Computed values

Within DFT-r2SCAN, SrZn2 [P-62m] is found to have a magnetic moment of 0.08 μB/atom.

Ba3OsON4 [I4/mcm] was studied in DFT-r2SCAN, where its magnetic moment equals 0.00 μB/atom.

Within r2SCAN+rVV10, Ba3BN3 [P4/mmm] is found to have a magnetic moment of 0.00 μB/atom.

PtPoO4 [Cmmm] was studied in r2SCAN+rVV10, where its magnetic moment equals 0.00 μB/atom.

Within DFT-PBE, Cs2LiScCl6 [R-3m] is found to have a magnetic moment of 0.00 μB/atom.

Within r2SCAN+rVV10, Tl3AsS3 [R3m] is found to have a magnetic moment of 0.00 μB/atom.

VCrRh6 [P-6m2] was studied in DFT-r2SCAN, where its magnetic moment equals 0.00 μB/atom.

FeS2O6F2 [C2] was studied in B3LYP, where its magnetic moment equals 0.00 μB/atom.

CsAgMg2Te3 [Ama2] was studied in r2SCAN+rVV10, where its magnetic moment equals 0.00 μB/atom.

Within DFT-r2SCAN, SrFe2O4 [Cc] is found to have a magnetic moment of 0.00 μB/atom.

Cu2CoI4 [I-42m] was studied in DFT-HSE06, where its magnetic moment equals 0.00 μB/atom.

Within r2SCAN+rVV10, KLuS2 [R-3m] is found to have a magnetic moment of 0.00 μB/atom.

Within DFT-PBEsol, HgWO4 [C2/c] is found to have a magnetic moment of 0.00 μB/atom.

ThAl2 [I41/amd] was studied in DFT-r2SCAN, where its magnetic moment equals 0.00 μB/atom.

Within DFT-r2SCAN, LaCr2SiN [Cmcm] is found to have a magnetic moment of 0.00 μB/atom.

NiAs-type CrSe [P63/mmc] was studied in r2SCAN+rVV10, where its magnetic moment equals 2.00 μB/atom.

Cs2Li2SnSe4 [Ibam] was studied in DFT-PBE, where its magnetic moment equals 0.00 μB/atom.

Within DFT-r2SCAN, Zr2NiS [P21/m] (remark: the magnetic order is undecided) is found to have a magnetic moment of 0.10 μB/atom.

Within DFT-r2SCAN, Rb2CuF5 [P4/mmm] is found to have a magnetic moment of 0.00 μB/atom.

Within DFT-r2SCAN, NbSbO4F2 [I212121] is found to have a magnetic moment of 0.00 μB/atom.

CsRbSr2F6 [R32] was studied in DFT-r2SCAN, where its magnetic moment equals 0.00 μB/atom.

Tl2AgCuF6 [Fm-3m] was studied in DFT-r2SCAN, where its magnetic moment equals 0.00 μB/atom.

Within r2SCAN+rVV10, CdV2O5Cl2 [C2/m] is found to have a magnetic moment of 0.00 μB/atom.

LaYAl2O6 [Pmn21] was studied in DFT-PBE, where its magnetic moment equals 0.00 μB/atom.

Within DFT-r2SCAN, Ba2Zn3Si2O9 [R3] is found to have a magnetic moment of 0.00 μB/atom.

Within r2SCAN+U, Sr2BiFeO6 [Fm-3m] is found to have a magnetic moment of 0.00 μB/atom.

Within r2SCAN+rVV10, RbTlSe [P3m1] is found to have a magnetic moment of 0.00 μB/atom.

Li3GdBr6 [C2/m] was studied in DFT-PBE, where its magnetic moment equals 0.70 μB/atom.

Within DFT-r2SCAN, HgIn2Te4 [I-42m] is found to have a magnetic moment of 0.00 μB/atom.

Hf2ZrS [R3m] was studied in DFT-r2SCAN, where its magnetic moment equals 0.00 μB/atom.

FeF4 [C2/c] was studied in r2SCAN+U, where its magnetic moment equals 0.00 μB/atom.

HfTi2N3Br3 [P21/m] was studied in DFT-PBE, where its magnetic moment equals 0.00 μB/atom.